Within PBE+D4, an ultrathin sheet of AlBr3 [C2/m] (3-layer slab) is found to have an electron affinity of 3.2 eV.

The (10-10) facet of wurtzite AlP (13.5 Å slab) was studied in HSE, where its electron affinity equals 3.7 eV.

Within rVV10, a sheet of AuHO2 [Pmn21] (5 layers) (remark: doubtful) is found to have an electron affinity of 5.4 eV.

Within HSE06@PBE, the (001) facet of YNbO4 [P2/c] (10.5 Å slab) is found to have an electron affinity of 2.9 eV.

Within rev-vdW-DF2, a sheet of WMoS2Se2 [Pm] (2 layers) (remark: doubtful) is found to have an electron affinity of 3.8 eV.

Within HSE06@PBE, an ultrathin sheet of WSeTe [P6_3mc] (3-layer slab) (remark: doubtful: the step to a band edge, which was taken from another method's bands, may not hold here) is found to have an electron affinity of 2.9 eV.

An ultrathin sheet of Bi2SSeTe was studied in HSE (remark: doubtful), where its electron affinity equals 4.8 eV.

Within GGA-PBEsol, an ultrathin sheet of ZrTiHf4S12 is found to have an electron affinity of 5.5 eV.

The (010) surface of Si2GeN4 [P21/m] (4.4 Å film) was studied in DFT-LDA, where its electron affinity equals 5.4 eV.

Within HSE, the (11-20) surface of Ga2AlP2Sb [P3m1] (8.1 Å film) is found to have an electron affinity of 3.9 eV.

The (010) facet of CsI3 [Pnma] (10.2 Å slab) was studied in PBE0@PBE, where its electron affinity equals 3.3 eV.

Within GGA-PBE, the (11-20) surface of Sn2CGe [R3m] (6.0 Å film) is found to have an electron affinity of 4.2 eV.

A sheet of In2SeS [R3m] (4 layers) was studied in BLYP+D3 (remark: doubtful), where its electron affinity equals 5.1 eV.

Within GGA-PBEsol, the (010) surface of GaAl2P2As [Imm2] (17.8 Å film) is found to have an electron affinity of 4.4 eV.

The (001) facet of galena (PbS) (5.9 Å slab) was studied in GGA-PBEsol, where its electron affinity equals 2.9 eV. In the lab, PbS (Fm-3m) shows an electron affinity of 4.6 eV (300 K).

Within GGA-PBEsol, the (11-20) facet of CdGeN2 [P3m1] (6.6 Å slab) is found to have an electron affinity of 5.0 eV.

Within GGA-PBE, the (111) surface of CaF2 [Fm-3m] (15.6 Å film) is found to have an electron affinity of 1.3 eV.

Within HSE06@PBE, the (11-20) facet of ordered Cd0.5Hg0.5S [P3m1] (4.2 Å slab) is found to have an electron affinity of 3.8 eV.

An ultrathin sheet of TlGaSSe was studied in GGA-PBEsol (remark: doubtful), where its electron affinity equals 4.9 eV.

Within PBE+D3(BJ), a sheet of Al2SeS [R3m] (1 layer) is found to have an electron affinity of 3.9 eV.

Within GGA-PBE, an ultrathin sheet of BiSb3Se2S2Te2 is found to have an electron affinity of 4.8 eV.

Within HSE06@PBE, the (11-20) facet of GaAl2PAs2 [P3m1] (7.9 Å slab) is found to have an electron affinity of 4.0 eV.

The (11-20) facet of PbSiGe2 [P3m1] (8.3 Å slab) was studied in GGA-PBEsol, where its electron affinity equals 4.5 eV.

The (11-20) facet of ordered AlP0.5Sb0.5 [P3m1] (6.1 Å slab) was studied in GGA-PBEsol, where its electron affinity equals 4.6 eV.

An ultrathin sheet of ordered GaTe0.5Se0.5 [R3m] (2-layer slab) was studied in r2SCAN+rVV10 (remark: doubtful), where its electron affinity equals 4.4 eV.

An ultrathin sheet of 4H-SnS2 (2-layer slab) was studied in PBEsol+D3(BJ), where its electron affinity equals 5.3 eV. In experiments on SnS2 (P-3m1), the electron affinity is 4.2 eV.

The (100) facet of polar orthorhombic ZrO2 (5.3 Å slab) was studied in DFT-LDA, where its electron affinity equals 4.0 eV. In experiments on ZrO2 (phase not stated), the electron affinity is 2.07 eV.

Within GGA-PBE, the (010) facet of BaPSe3 [P2_1/c] (8.1 Å slab) is found to have an electron affinity of 4.2 eV.

The (101) surface of beta-Cu2HgI4 [I-42m] (5.4 Å film) was studied in GGA-PBEsol, where its electron affinity equals 3.9 eV.

An ultrathin sheet of ordered In0.5Ga0.5Se0.5Te0.5 [P3m1] (2-layer slab) was studied in HSE (remark: doubtful), where its electron affinity equals 4.0 eV.

Within HSE, Nb(Mo) in a sheet of MoS2 (1-in-12 replacement) is found to have an electron affinity of 5.9 eV.

The (001) facet of rocksalt PbTe [Fm-3m] (13.1 Å slab) was studied in DFT-LDA, where its electron affinity equals 3.9 eV. Experiment gives PbTe (cubic, Fm-3m) an electron affinity of 4.6 eV (298 K).